Relaxed structures from a DFT study of these cases:
- bulk wurtzite Al0.67Sc0.33N; ordered alloy with zigzag chains of the rarer cation, stress-free
- bulk rock-salt TiN; stress-free
- a shorted capacitor of wurtzite Al0.67Sc0.33N (0001) between Ti-ended TiN(111) electrodes; 8 cation planes thick, ordered alloy with zigzag chains of the rarer cation, rock-salt TiN strained to fit the film, abrupt single-domain model

They can include metastable forms, forms that only their symmetry keeps from distorting, and reference structures, such as a clean host or a free molecule. Many lattices were held, and may come from another functional. Learned potentials proposed many of the starting structures, and made any amorphous part.

A periodic stack of film and electrode (32 Al, 73 N, 16 Sc and 32 Ti atoms), relaxed in r2SCAN+rVV10 with its third lattice vector free:
153
Lattice="5.6364 0 0 0 9.8101 0 -0.2122 -4.6165 29.9417" pbc="T T T"
N 2.949 1.865 1.772
N 0.132 3.08 1.775
N 0.129 6.768 1.774
N 2.948 7.986 1.774
N 5.479 0.019 2.119
N 2.66 4.925 2.122
Sc 1.97 0.022 2.236
Sc 4.788 4.923 2.238
Al 4.691 1.714 2.459
Al 1.874 3.229 2.46
Al 1.872 6.621 2.461
Al 4.69 8.135 2.46
N 4.61 1.821 4.318
N 1.793 3.119 4.318
N 1.787 6.731 4.32
N 4.605 8.025 4.317
N 2.058 0.023 4.439
N 4.876 4.918 4.445
Sc 5.601 0.018 4.747
Sc 2.779 4.923 4.746
Al 2.838 1.687 4.917
Al 0.021 3.252 4.916
Al 0.012 6.589 4.91
Al 2.832 8.168 4.913
N 2.912 1.794 6.795
N 0.093 3.139 6.792
N 0.076 6.693 6.784
N 2.899 8.068 6.789
N 5.506 0.016 6.935
N 2.678 4.922 6.933
Sc 1.934 0.031 7.317
Sc 4.753 4.911 7.295
Al 1.867 6.597 7.349
Al 4.697 1.683 7.375
Al 1.876 3.25 7.379
Al 4.69 8.159 7.36
N 1.787 6.706 9.221
N 4.612 8.058 9.244
N 4.631 1.773 9.263
N 1.808 3.149 9.27
N 2.017 0.048 9.501
N 4.84 4.897 9.453
Sc -0.069 0.007 9.825
Sc 2.747 4.94 9.787
Al 0.012 6.591 9.821
Al 2.822 8.145 9.819
Al 2.862 1.727 9.885
Al 0.027 3.221 9.872
N 2.885 -1.77 11.673
N 0.079 6.685 11.679
N 2.982 1.85 11.788
N 0.111 3.094 11.764
N 2.656 4.953 11.933
N 5.496 -0.012 12.052
Sc 2.038 0.037 12.22
Sc 4.765 4.907 12.238
Al 4.629 -1.756 12.294
Al 1.833 6.637 12.335
Al 4.732 1.69 12.419
Al 1.878 3.267 12.383
N 4.506 -1.892 14.136
N 1.782 3.189 14.236
N 1.713 6.818 14.193
N 4.84 4.914 14.335
Sc 0.022 -0.205 14.386
N 2.121 0.066 14.35
N 4.668 1.775 14.518
Sc 2.732 5.018 14.694
Al -0.041 6.587 14.827
Al 2.826 -1.618 14.871
Al 2.766 1.757 14.923
Al 0.048 3.349 14.963
N 5.076 0.882 15.909
N 2.506 5.117 16.723
N -0.026 6.896 16.662
N 2.81 -1.61 16.763
N 2.674 2.039 16.766
N -0.06 3.445 16.822
Sc 1.749 0.194 17.198
Al 4.46 2.002 17.351
Al 1.719 3.532 17.42
Sc 4.551 5.156 17.37
Al 1.735 6.722 17.368
Al 4.527 -1.661 17.543
N 0.157 -0.548 18.515
Ti 0.12 -2.15 19.937
Ti 4.365 0.268 19.883
Ti 2.937 2.727 19.933
Ti 0.116 2.829 19.903
Ti 2.946 -2.188 19.981
Ti 1.471 0.257 19.998
Ti 1.558 5.205 19.951
Ti 4.358 5.224 20.095
N 4.348 -1.337 21.147
N 0.098 1.138 21.107
N 2.929 1.113 21.121
N 1.526 -1.342 21.158
N 1.532 3.563 21.154
N 4.339 3.557 21.163
N 0.142 6.011 21.183
N 2.93 6.029 21.195
Ti 1.526 -2.967 22.409
Ti 4.348 -2.96 22.425
Ti 0.107 -0.517 22.393
Ti 2.94 -0.512 22.385
Ti 1.523 1.934 22.374
Ti 4.338 1.928 22.372
Ti 0.126 4.377 22.412
Ti 2.931 4.386 22.409
N 0.117 -2.145 23.7
N 2.93 -2.149 23.703
N 1.522 0.299 23.682
N 4.339 0.301 23.671
N 0.11 2.742 23.69
N 2.93 2.745 23.681
N 1.524 5.205 23.69
N 4.344 5.203 23.701
Ti 0.119 -3.791 24.991
Ti 2.923 -3.8 24.991
Ti 1.516 -1.337 24.975
Ti 4.341 -1.325 24.985
Ti 0.102 1.108 24.976
Ti 2.937 1.112 24.976
Ti 1.522 3.572 24.981
Ti 4.333 3.562 24.971
N 1.539 -2.977 26.239
N 4.33 -2.969 26.195
N 0.099 -0.529 26.229
N 2.929 -0.487 26.211
N 1.511 1.933 26.189
N 4.356 1.926 26.233
N 0.111 4.414 26.207
N 2.916 4.373 26.229
Ti 0.105 -2.179 27.398
Ti 2.942 -2.089 27.402
Ti 1.507 0.308 27.389
Ti 2.922 2.724 27.393
Ti 0.123 2.814 27.401
Ti 4.327 5.209 27.392
Ti 4.348 0.301 27.47
Ti 1.53 5.203 27.473
N 1.494 -1.475 29.032
N 4.311 3.427 29.032
N 4.319 -2.817 29.058
N 1.498 2.087 29.057
N 4.564 0.307 29.713
N 1.748 5.212 29.71
Sc 5.312 -4.597 29.885
Al 2.567 -2.932 29.863
Al 5.379 -1.362 29.867
Sc 2.494 0.308 29.886
Al 5.384 1.972 29.864
Al 2.56 3.542 29.866
